Computed values

According to SCAN, tetragonal Sn2CuIn (space group P4/mmm, no. 123) (using the Ag2CuIn cell parameters) (remark: doubtful) has an average electron speed at the Fermi level of 11.78 10⁵ m/s.